Simulation summary

When a C atom (in C4H11N2Sb; bonded to 2 H and N) of the adsorbed product of the step O-Sb(NMe2)2* + H → O-Sb(NMe2)(NMeCH2)* + H2 (earlier: Sb(NMe2)3 binds at O-H and loses NMe2 as HNMe2) on α-cristobalite SiO2 (101) with silanol number α_OH = 4.9 nm⁻² (single silanols) (at a coverage of 0.61/nm²) is calculated with r²SCAN on r²SCAN+rVV10 geometries (remark: the product may have lower forms; less sure, as electrons probably drifted into a level that the hole pulls down), the Bader charge of C (with the core hole, counting its charge) is -0.63 e, the local spin moment of C (with the core hole) is 0.28 μB and the adsorbate's gain of Bader electrons with the core hole (which overstates the charge transfer) is 0.11.
We ran r²SCAN on r²SCAN+rVV10 geometries on a C atom (in C5HF6O2; bonded to 3 F and C; C-F 1.33 to 1.34 Å, C-C 1.54 Å) of reacted hexafluoroacetylacetone (enol) (split into C5HF6O2 (on Hf) and H (on O)) on monoclinic HfO2(001) after fluorination, with 7.6 F atoms/nm² in bridge sites (at a coverage of 0.95/nm²) (remark: one of several forms of this termination; the surface is metastable, as it has a lower form; other products may be lower) and found that its Bader charge of C (ground state) is 1.86 e, its Bader charge of C (with the core hole, counting its charge) is 0.90 e and its adsorbate's gain of Bader electrons with the core hole (which overstates the charge transfer) is 0.11.
When a C atom (bonded to H, N and C; one of 2 alike) of intact adsorbed pyridine on bare amorphous Al2O3 (coverage 0.90 per nm²) is calculated with r²SCAN on r²SCAN+rVV10 geometries (remark: one small patch, and a learned potential made the glass; a bond of the surface opens), the Bader charge of C (ground state) is 0.51 e, the Bader charge of C (with the core hole, counting its charge) is -0.71 e, the adsorbate's gain of Bader electrons with the core hole (which overstates the charge transfer) is 0.11 and the range of the initial-state C 1s shifts over the like atoms (highest less lowest) is 0.06 eV.